Computed values

| Compound | Space group | System | Theory | Result | lab value |
|---|---|---|---|---|---|
| KZnAs | P6$_3$/mmc, hexagonal | - | r²SCAN | theoretical density 3.79 g/cm³; ΔE vs. competing phases -103 meV atom⁻¹; cohesive energy per atom 2.34 eV/atom | - |
| SrPt$_2$O$_6$ | P-31m, trigonal | NSP calculation | r²SCAN | theoretical density 7.52 g/cm³; cohesive energy per atom 4.49 eV/atom; N(E$_F$) 0.988 per eV per atom | - |
| Ba$_3$Si$_6$O$_9$N$_4$ | P3, trigonal | - | r²SCAN | theoretical density 4.18 g/cm³; ΔE vs. competing phases -14 meV atom⁻¹; cohesive energy per atom 6.22 eV/atom | - |
| elpasolite Rb2KScF6 | Fm-3m | - | r²SCAN | theoretical density 3.34 g/cm³; ΔE vs. competing phases 10 meV atom⁻¹; cohesive energy per atom 4.72 eV/atom | - |
| Ag$_2$MgSnSe$_4$ | P-42m, tetragonal | - | r²SCAN | theoretical density 5.11 g/cm³; ΔE vs. competing phases 18 meV atom⁻¹; cohesive energy per atom 3.18 eV/atom | - |
| ZrRhSb | F-43m | - | r²SCAN | theoretical density 8.41 g/cm³; ΔE vs. competing phases -315 meV atom⁻¹; cohesive energy per atom 5.70 eV/atom | - |
| Hf2ZrN4 | Pnma | - | r2SCAN+rVV10 | theoretical density 10.40 g/cm³; ΔE vs. competing phases 51 meV atom⁻¹; cohesive energy per atom 7.39 eV/atom | - |
| SiTe$_2$ | Ibam, orthorhombic | - | rev-vdW-DF2 | theoretical density 4.67 g/cm³; ΔE vs. competing phases 43 meV atom⁻¹; N(E$_F$) 0.06 per eV per atom | SiTe2 (phase not stated): density = 4.39 g/cm³ |
| Mn5Ga2Si | I4/mmm | - | r²SCAN | theoretical density 7.15 g/cm³; ΔE vs. competing phases 47 meV atom⁻¹; cohesive energy per atom 3.52 eV/atom; N(E$_F$) 0.45 per eV per atom | - |
| SbHPOCl$_3$F$_6$ | Pnma, orthorhombic | - | r2SCAN+rVV10 | theoretical density 2.85 g/cm³; ΔE vs. competing phases 100 meV atom⁻¹; cohesive energy per atom 3.53 eV/atom | - |
| Ba$_2$CaSeO$_6$ | Fm-3m, cubic | - | r²SCAN | theoretical density 5.89 g/cm³; ΔE vs. competing phases -58 meV atom⁻¹; cohesive energy per atom 4.95 eV/atom | - |
| NiOsO$_4$ | Cmmm, orthorhombic | - | r²SCAN | theoretical density 8.51 g/cm³; ΔE vs. competing phases -36 meV atom⁻¹; cohesive energy per atom 5.19 eV/atom; N(E$_F$) 0.29 per eV per atom | - |
| ZrTi$_5$N$_6$ | C2/m, monoclinic | - | r²SCAN | theoretical density 5.77 g/cm³; ΔE vs. competing phases 39 meV atom⁻¹; cohesive energy per atom 6.73 eV/atom; N(E$_F$) 0.42 per eV per atom | - |
| Ta$_3$W$_2$ | I4/mmm, tetragonal | - | r²SCAN | theoretical density 17.73 g/cm³; ΔE vs. competing phases 5 meV atom⁻¹; cohesive energy per atom 8.05 eV/atom; N(E$_F$) 0.86 per eV per atom | - |
| Ni$_3$Mo$_2$O$_8$(TeO$_3$) | C2/m, monoclinic | - | r2SCAN+U | theoretical density 5.40 g/cm³; ΔE vs. competing phases -4 meV atom⁻¹ | - |
| Er$_6$MnBi$_2$ | P-62m, hexagonal | - | r²SCAN | theoretical density 9.82 g/cm³; N(E$_F$) 0.38 per eV per atom | - |
| tetragonal SrSnO$_3$ | - | - | r²SCAN | theoretical density 6.38 g/cm³; ΔE vs. competing phases 7 meV atom⁻¹; cohesive energy per atom 5.19 eV/atom | SrSnO3 (orthorhombic, Pnma): density = 6.56 g/cm³ (powder, X-ray density) |
| NiSe | R3m | - | r2SCAN+rVV10 | theoretical density 7.26 g/cm³; ΔE vs. competing phases 11 meV atom⁻¹; cohesive energy per atom 4.15 eV/atom; N(E$_F$) 0.42 per eV per atom | density = 7.22 g/cm³ (mäkinenite (γ), calculated from X-ray cell); NiSe (phase not stated): cohesive energy = 728 kJ/mol (heats of formation) |
| Sr$_2$Nb$_5$O$_9$ | P4/mmm, tetragonal | - | r²SCAN | theoretical density 6.27 g/cm³; ΔE vs. competing phases 17 meV atom⁻¹; cohesive energy per atom 6.60 eV/atom; N(E$_F$) 0.15 per eV per atom | - |
| Ti$_{10}$Ga$_3$Sb$_3$ | P-62m, hexagonal | - | r²SCAN | theoretical density 6.23 g/cm³; ΔE vs. competing phases 48 meV atom⁻¹; cohesive energy per atom 4.48 eV/atom; N(E$_F$) 0.61 per eV per atom | - |
| TiMnPt2 | P4/mmm | - | r²SCAN | theoretical density 13.57 g/cm³; ΔE vs. competing phases 7 meV atom⁻¹; cohesive energy per atom 5.69 eV/atom; N(E$_F$) 0.42 per eV per atom | - |
| C$_3$H$_6$ON$_2$ | I4$_1$/a, tetragonal | - | r2SCAN+rVV10 | theoretical density 1.55 g/cm³; ΔE vs. competing phases 110 meV atom⁻¹; cohesive energy per atom 4.48 eV/atom | - |
| Fe$_4$Ti$_2$O$_9$ | P1, triclinic | - | r2SCAN+U | theoretical density 4.90 g/cm³; ΔE vs. competing phases 7 meV atom⁻¹ | - |
| wurtz-stannite Ag$_2$CdSiS$_4$ | - | - | r²SCAN | theoretical density 4.52 g/cm³; ΔE vs. competing phases -13 meV atom⁻¹; cohesive energy per atom 3.49 eV/atom | - |